A neutral P atom on C's site in H-covered 3C-SiC(001)-2×1 (1.52 nm² cell) was studied in RPBE//r²SCAN+rVV10 (remark: r2SCAN+rVV10 missed its lab check; a carrier lies partly on the slab's underside), where its segregation energy from the eighth atomic layer to the second atomic layer (negative if favourable) equals -0.43 eV, its segregation energy from the eighth atomic layer to the fourth atomic layer (between the dimer rows) (negative if favourable) equals 0.00 eV, its segregation energy from the eighth atomic layer to the fourth atomic layer (under a dimer row) (negative if favourable) equals 0.45 eV and its segregation energy from the eighth atomic layer to the sixth atomic layer (negative if favourable) equals 0.19 eV.